Task: estimate the DFT-r2SCAN result for Sc3UN4 [Cmmm] (remark: 100% if the elements aren't told apart).
Answer: Wulff area ratio A_{hkl}/A_total for the dominant form 68 %

Task: estimate the DFT-r2SCAN result for the (101) surface of tetragonal Be1 Ge1 Li2 O4 [I4̄] (remark: may be polar).
Answer: surface formation energy 1.37 J m⁻²